{"compound": "Ba3Ga2Ge2", "space_group": "Immm, orthorhombic", "system": "fixed Ba3Al2Ge2 cell", "method": "PBEsol", "electronic density of states near the Fermi level (within about 0.2 eV) [states/eV per atom]": 0.443, "Hill-averaged shear modulus G_H [GPa]": 21.95, "isotropic Young's modulus in the Voigt–Reuss–Hill (VRH) scheme [GPa]": 53.64, "ν_VRH": 0.222, "longitudinal sound velocity v_l (polycrystalline) [km/s]": 3.379, "speed of sound (shear waves, polycrystal) [km/s]": 2.021}